Computed values

TASK run on O vacancy close to the o-Hf0.5Zr0.5O2(100)/a-SiO2 heterointerface, 5.7 Å into the orthorhombic Hf0.5Zr0.5O2 from interface 2, at a site bonded to 2 Hf + 1 Zr (remark: one site in one model; the defect moves or rebonds away from this site; the same calculation in HSE06 missed its lab check) finished: position of the +2/0 level above the valence-band top of orthorhombic Hf0.5Zr0.5O2 = 4.19 eV